Computed values

When a neutral vacant Al site (VAl) (site 1 of 4) in Al₉WTi₂ (P4/mmm, no. 123) (24-site supercell) is calculated with DFT (PBEsol), the mean outward shift of the defect site's first shell of neighbours is -0.036 Å and the largest shift of a host atom is 0.059 Å.

We ran LAK on a two-dimensional crystal of Mo₂S₃Se (P2₁/m, no. 11) (2-layer) and found that its ionization energy is 5.88 eV.

When Zn₂Ca₃BaN₄ (Amm2, no. 38) is calculated with DFT (PBE), the theoretical widest gap near the Fermi level is 0.438 eV and the theoretical gap between filled and empty levels is 0.438 eV.

We ran PBE+D3 on the (010) surface of GeSiN2O (Cm) (9.0 Å film) (remark: doubtful: it includes the strain energy of another functional's geometry) and found that its surface energy is 1.92 J/m2.